Crystal, Space group, System, Theory, "Closest tungsten–nitrogen distance, charge state -1 [Å]", "W displacement from the ideal lattice site, charge state -1 [Å]", "Closest tungsten–nitrogen distance, charge state -2 [Å]", "W displacement from the ideal lattice site, charge state -2 [Å]"
GaAl7N8, Cm, "W on Ga's site, an ordered alloy", DFT-r2SCAN, 2.05, 0.54, 2.11, 0.25